Simulation summary

Formula & Symmetry & Theory & Average volume per atom [Å³/atom] \\
\hline
HgBa$_{2}$As$_{2}$ & Ibam, No. 72 & r2SCAN+rVV10 & 32.6 \\
CuErGe & P6$_{3}$mc, No. 186 & r²SCAN & 18.2 \\
ReTiSr$_{2}$O$_{6}$ & P4/mmm, No. 123 & r2SCAN+U & 12.2 \\
PtRaF$_{6}$ & R$\bar{3}$m, No. 166 & r2SCAN+rVV10 & 15.2 \\
Pd$_{2}$RuNb & P4/mmm, No. 123 & r²SCAN & 14.9 \\
Ga$_{2}$Co$_{3}$Ge & Cmmm, No. 65 & r²SCAN & 14.0 \\
Ca$_{2}$Cs$_{3}$H$_{6}$ & I4/mmm, No. 139 & GGA-PBE & 24.8 \\
ZnSr$_{2}$H$_{6}$ & Fm$\bar{3}$m, No. 225 & r²SCAN & 11.8 \\